First-principles data

monoclinic HfO2 in P21/c, Ti on Hf's site next to interstitial Li, charge -1, spin 1, about C1 symmetry, nucleus: O with 2 Hf at 2.00 to 2.02 Å and 1 Ti at 2.09 Å, 2.09 Å from the atom with the most spin; r2SCAN on HSE06 geometries; e²qQ/h for ¹⁷O: -0.45 MHz; integrated spin magnetization in the atom's Voronoi volume: 0.020 electrons